{"compound": "KAgO2", "space_group": "Pmmm", "system": "-3% biaxial strain in the (001) plane", "method": "SCAN", "calculated VBM–CBM gap [eV]": 1.07}
{"compound": "monoclinic PuGe2", "space_group": "C2/c", "system": "ε_[001] = +2.25%, uniaxial", "method": "HSE06", "calculated VBM–CBM gap [eV]": 0.00}